First-principles data

Compound, Symmetry, Case, Method, net spin moment [μ_B/atom]
VTiO₄, Cmmm, -2% uniaxial strain parallel to [001], GGA-PBEsol, 0.17
Fe2PtPd, P4/mmm, spins ferromagnetic, r²SCAN, 1.78
VO2, P42/mnm, on the lattice of NbO2, GGA-PBE, 0.33
Ti₂FeTe₃Se, Cm, -, GGA-PBEsol, 0.26
Al₂Ni₉Ge, P4/mmm, -, GGA-PBE, 0.00
SbTiO₃, R3m, -, AM05, 0.20
Co₄VTa, F4̄3m, -, DFT-LDA, 0.00
CoCu, P3m1, -, r²SCAN, 0.89